{"compound": "HfGeSi2O8", "space_group": "I-4m2", "system": "-3% biaxial strain in the (001) plane", "method": "DFT (PBE)", "calculated band gap Eg [eV]": 1.95}
{"compound": "AgCu2Al", "space_group": "Imm2", "method": "PET-MAD-S 1.6 (machine-learned potential)", "K0 [GPa]": 120}
{"compound": "alpha-hafnium", "method": "PBEsol+SOC", "D(E) averaged from about 0.2 eV below to about 0.2 eV above EF [states/eV per atom]": 0.835}
{"compound": "actinium triiodide", "space_group": "P6₃/m", "method": "DFT (PBEsol)", "static dielectric constant ε0": 9.1}